compound & case & theory & remark & result \\
\hline
Gd-doped layered hexagonal AlN (33.3% of cation sites, layers held flat) & +3% biaxial strain relative to the wurtzite phase's (0001) plane, one Al$_{32}$Gd$_{16}$N$_{48}$ SQS cell & HSE06 on r²SCAN+rVV10 geometries & not checked against measurements & energy relative to the wurtzite film 236.8 meV per formula unit \\
a-SiOC (9 at.% C, H-free, Si$_{42}$C$_{10}$O$_{64}$ supercell) & reaction Si-C + H2 → Si-H + H-C of one molecule with one Si-C bond, for a representative 1.92 Å bond between the Si under attack (bound to 2 O, 2 C) and the leaving-group C (bound to 4 Si, at 100°, 110° and 113° to the bond) & r²SCAN+rVV10 & the glass is a bond-switching model & zero-point correction to the energy of the molecule beside the bond before it reacts (relative to the free gas and the empty glass) 0.22 eV; zero-point correction to the reaction energy (from the free gas and the empty glass) 0.29 eV \\
COOH* → COH* + O* on Mo(111) & - & rev-vdW-DF2 & not checked against measurements & reaction energy (each species adsorbed separately) -0.73 eV \\
clean (001) face of TiSi$_2$ in the C54 structure & surface Ti atom (bonded to H and 8 Si, and to C and Pt of the adsorbate; level with the adsorbate-free surface's top heavy atom) beside reacted Pt(MeCp)Me3 (split into C3H9Pt (on Si and Ti) and C6H7 (on Ti)), adsorption density 0.64 nm⁻² & PBEsol ΔSCF on r²SCAN+rVV10 geometries & its lab check passed, but had no case like this; the thin slab distorts; the surface is metastable, as it has a lower form; other products may be lower & core-level Ti 2p3/2 binding-energy shift (relative to the substrate's own line) 0.56 eV \\